{"formula": "Ba2 Ge4 Mg1 Pt3", "sg": "#115", "xc": "r²SCAN", "real part of the relative permittivity at 633 nm": -4.7, "imaginary dielectric function ε2(633 nm)": 13}
{"formula": "Al1 Au1 Pd6", "sg": "#123", "xc": "r²SCAN", "real part of the relative permittivity at 633 nm": -9.5, "imaginary dielectric function ε2(633 nm)": 18}
{"formula": "As1 Rh5 Zr2", "sg": "#55", "xc": "r²SCAN", "real part of the relative permittivity at 633 nm": 13, "imaginary dielectric function ε2(633 nm)": 28}
{"formula": "beta-PdZn", "sg": "#123", "xc": "r²SCAN", "real part of the relative permittivity at 633 nm": -6.6, "imaginary dielectric function ε2(633 nm)": 8.5}
{"formula": "Ag1 Ba4 O12 Ti3", "sg": "#229", "xc": "r²SCAN", "real part of the relative permittivity at 633 nm": 2.2, "imaginary dielectric function ε2(633 nm)": 1.6}
{"formula": "Ca2MgIr3Ga4", "sg": "P-4m2", "xc": "r²SCAN", "real part of the relative permittivity at 633 nm": -8.7, "imaginary dielectric function ε2(633 nm)": 17}
{"formula": "AuBi2", "sg": "Fm-3m", "xc": "r²SCAN+rVV10", "real part of the relative permittivity at 633 nm": -3.1, "imaginary dielectric function ε2(633 nm)": 45}
{"formula": "Ba2 Cu1 Sn4 Zn3", "sg": "#115", "xc": "r²SCAN", "real part of the relative permittivity at 633 nm": 4.2, "imaginary dielectric function ε2(633 nm)": 19}
{"formula": "In5 Y3", "sg": "#63", "xc": "r²SCAN", "real part of the relative permittivity at 633 nm": -2.3, "imaginary dielectric function ε2(633 nm)": 20}
{"formula": "In2 Pd2 Sr1", "sg": "#129", "xc": "r²SCAN", "real part of the relative permittivity at 633 nm": -12, "imaginary dielectric function ε2(633 nm)": 9.6}
{"formula": "Ca1 Ga1 Mg1", "sg": "#62", "xc": "r²SCAN", "real part of the relative permittivity at 633 nm": -13, "imaginary dielectric function ε2(633 nm)": 25}
{"formula": "Al1 In2 Pd8", "sg": "#71", "xc": "r²SCAN", "real part of the relative permittivity at 633 nm": -9.3, "imaginary dielectric function ε2(633 nm)": 16}
{"formula": "Ca3Pt2As3", "sg": "Cmcm", "xc": "r²SCAN", "real part of the relative permittivity at 633 nm": 7.7, "imaginary dielectric function ε2(633 nm)": 14}
{"formula": "Ca3Ni4Si4", "sg": "Immm", "xc": "r²SCAN", "real part of the relative permittivity at 633 nm": -5.4, "imaginary dielectric function ε2(633 nm)": 11}
{"formula": "In1 Ni2 Zn3", "sg": "#191", "xc": "r²SCAN", "real part of the relative permittivity at 633 nm": 9.2, "imaginary dielectric function ε2(633 nm)": 14}
{"formula": "Rh1 Ru3 Sc4", "sg": "#139", "xc": "r²SCAN", "real part of the relative permittivity at 633 nm": 3.4, "imaginary dielectric function ε2(633 nm)": 9.7}